First-principles data

We ran DFT-HSE06 on In₃CuAs₂Se₂ (P4̄m2) and found that its volume per atom is 26.6 Å³/atom.